First-principles data

formula  space group  theory  bulk elastic modulus [GPa]
MnCo$_2$Ga$_3$ intermetallic  P4/mmm  r2SCAN  129
ordered CdTe$_{0.5}$Se$_{0.5}$  P$\bar{4}$m2  r2SCAN  45